At the r²SCAN level, LaNbSn (#129) shows an atomic volume of 27 Å³ per atom. At the r²SCAN level, YScAuIn (F-43m) shows an atomic volume of 23 Å³ per atom. According to r2SCAN+rVV10, Ag6IrCl12 (#148) has an atomic volume of 22 Å³ per atom. According to r²SCAN, Ta2Rh3Pt4 (#12) has an atomic volume of 15 Å³ per atom. At the r²SCAN level, MgTaCo2 (P4/mmm) shows an atomic volume of 15 Å³ per atom. At the r²SCAN level, La2PdCuGe4 (#38) shows an atomic volume of 21 Å³ per atom. At the r²SCAN level, ScTi3 (#59) shows an atomic volume of 19 Å³ per atom. At the r2SCAN+rVV10 level, C8H5BrCl3N3 (#11) shows an atomic volume of 13 Å³ per atom.